At the RPBE//r2SCAN+rVV10 level, the reaction HCl(g) → HCl(surface, split or whole) on α-quartz SiO2(10-10) with 7.6 vicinal silanols per nm², after adsorbing 4.6 HCl per nm² (lateral cell area of 1.31 nm²) (remark: not checked against measurements) shows a mean ΔE_rxn from zero up to this coverage of -0.02 eV and an average ΔE of reaction over the coverage range from 3.1 per nm² to the present coverage of -0.08 eV.
According to r2SCAN, the 15 O atoms (those within 4 Å of the defect) at an O vacancy with one H 2.6 Å away (charge +1; as H on metal; the missing O was bonded to 1 In and 3 Zn; the metals nearest to the vacant site are Zn at 2.4 Å, Zn at 2.6 Å, Zn at 2.7 Å, In at 2.9 Å and Zn at 3.1 Å) in amorphous In-Zn oxide (In:Zn = 1:5) (remark: not checked against measurements; a learned potential made the glass; includes a lasting rearrangement of the glass; without the cell's charged background, about 0.2 eV higher per unit of positive charge) has an average O 1s XPS binding-energy shift (initial-state approximation, referenced to the same atoms without the defect) of 0.24 eV.
According to rev-vdW-DF2, the Rh(100) surface with adsorbed Rh(acac)3 (acac: acetylacetonate) (remark: this method missed its lab check on binding energies) has an adsorption free energy in the harmonic approximation at 200 °C and 10 Pa of -1.20 eV, an adsorption free energy in the harmonic approximation at 300 °C and 10 Pa of -0.83 eV and an adsorption free energy in the harmonic approximation at 400 °C and 10 Pa of -0.47 eV.
At the PBEsol on HSE06 geometries level, Cd on Ga's site next to a vacancy of P in zinc-blende GaP (F-43m) (charge +1, spin 1/2, about Cs symmetry, nucleus: Ga with 4 P at 2.36 to 2.39 Å, 3.68 Å from the atom with the most spin, mean of 2 alike, the higher in isotropic coupling's size of 2 such) (remark: this charge is never the stable one) shows a spin-up minus spin-down electron count in the atom's Voronoi cell of 0.007 electrons.